Calculated properties

| Compound | Symmetry | System | Theory | Remark | Result |
|---|---|---|---|---|---|
| LaAlTa2O8 | P2, No. 3 | - | HSE06+BSE | doubtful | electron–hole binding energy of the lowest direct excitonic state 0.799 eV; lowest optically allowed excitonic transition energy 4.725 eV; strong-absorption edge at α = 10 × 10⁴ cm⁻¹ 4.739 eV; optical reflectance for 589 nm light 14.11 %; optical constant n at 589 nm 2.203 |
| W2RuPt2Si4 | P3m1, No. 156 | - | PBEsol | - | average DOS within approximately ±0.2 eV of the Fermi level 0.426 states/eV per atom; polycrystalline shear modulus in the Voigt-Reuss-Hill approximation 51.00 GPa; aggregate Young's modulus Y (VRH) 141.1 GPa; single-crystal elastic constant C11 275.7 GPa; single-crystal elastic constant C12 168.7 GPa; single-crystal elastic constant C13 159.7 GPa |
| Rb2I3BrF2 | I4mm | - | PBEsol | without LO-TO splitting | highest optical phonon frequency at Γ 299 cm-1 |
| Ag2InAsTe4 | I-4, No. 82 | - | PBEsol | - | atomic volume 33.0 Å³ per atom |
| Sc4SiPS2 | F222, No. 22 | - | PBEsol | - | lattice parameter a 7.409 Å; unit cell dimension b 7.416 Å; length of lattice vector c 10.50 Å; density 3.489 g/cm³; average nearest-neighbor distance ⟨dNN⟩ 2.613 Å |
| ZrTaCrC | P-6m2, No. 187 | - | WC | - | average DOS within approximately ±0.2 eV of the Fermi level 1.117 states/eV per atom; near-EF spin polarization -1.41 %; largest local spin magnetic moment μ_spin 0.736 Bohr magnetons |
| RuIn2 | Fddd | - | AM05 | doubtful: it includes the strain energy of another functional's geometry | formation energy from the elements 0.04 eV/atom |
| Pd2Ni2GeTi | P4mm, No. 99 | - | PET-OMat-S (machine-learned potential) | - | formation energy from the elements -0.37 eV/atom |
| MgNiGaO4 | Imma, No. 74 | - | MACE-MPA-0 (machine-learned potential) | - | atomic volume 10.3 Å³ per atom |
| AgAu3Ga4O8 | R-3m, No. 166 | - | evGW@r²SCAN | - | computed direct band gap 1.521 eV |
| Lu2Si2Se7 | C2/m, No. 12 | - | TASK | - | computed direct band gap 2.123 eV |
| SrLaZn2Si2 | P-3m1, No. 164 | (0001)-plane biaxial strain: +1.5% | BLYP | - | average DOS within approximately ±0.2 eV of the Fermi level 0.405 states/eV per atom; energy difference ΔE with respect to the unstrained lattice 4.741 meV atom⁻¹; mean biaxial stress (tension positive) 1.977 GPa |